Computed values

When a dilute F solute on N's site in WC-type NbN (P-6m2) is calculated with r2SCAN (remark: with a chemical potential of -2.17 eV for the replaced atom), the heat of solution from its element is -0.76 eV.
When dilute-limit Sn incorporation in fct iron platinum is calculated with r2SCAN (remark: it replaces Fe; with a chemical potential of -0.43 eV for the replaced atom), the heat of solution from its element is -0.39 eV.
When dilute-limit Ga incorporation in α-iron disilicide is calculated with r2SCAN (remark: it replaces Si; with a chemical potential of -0.09 eV for the replaced atom), the heat of solution from its element is 0.03 eV.
We ran r2SCAN on dilute-limit Se incorporation in Ti₃GaN₂ (P6₃/mmc) (remark: it replaces Ga; with a chemical potential of -0.75 eV for the replaced atom) and found that its heat of solution from its element is -0.81 eV.
We ran r2SCAN on a dilute Ca solute in Mn2CoGe (Imm2) (remark: it replaces Mn; with a chemical potential of -0.17 eV for the replaced atom) and found that its heat of solution from its element is 1.47 eV.
We ran r2SCAN on dilute boron replacing silicon (B_Si) in IrLaSi (P2₁3) (remark: with a chemical potential of -1.7 eV for the replaced atom) and found that its heat of solution from its element is -0.35 eV.
When dilute-limit Cu incorporation in FeWB (Pnma) is calculated with r2SCAN (remark: it replaces Fe; with a chemical potential of 0.0 eV for the replaced atom), the heat of solution from its element is 0.94 eV.
We ran r2SCAN on dilute-limit Cu incorporation in NbTiN₂ (P4/mmm) (remark: it replaces Nb; with a chemical potential of -1.65 eV for the replaced atom) and found that its heat of solution from its element is 0.78 eV.
When dilute-limit Si incorporation in tetragonal yttrium dicarbide (I4/mmm) is calculated with r2SCAN (remark: it replaces C; with a chemical potential of 0.0 eV for the replaced atom), the heat of solution from its element is 2.09 eV.
We ran r2SCAN on a dilute Fe solute in Zr4CuP (P4/mcc) (remark: it replaces P; with a chemical potential of -3.6 eV for the replaced atom) and found that its heat of solution from its element is -0.67 eV.
We ran r2SCAN on dilute-limit Mn incorporation in tetragonal pentatungsten trisilicide (remark: it replaces W; with a chemical potential of 0.0 eV for the replaced atom) and found that its heat of solution from its element is -0.39 eV.
We ran r2SCAN on dilute-limit Mo incorporation in Ru₂GdSiC (Cmcm) (remark: it replaces Si; with a chemical potential of -2.25 eV for the replaced atom) and found that its heat of solution from its element is 0.06 eV.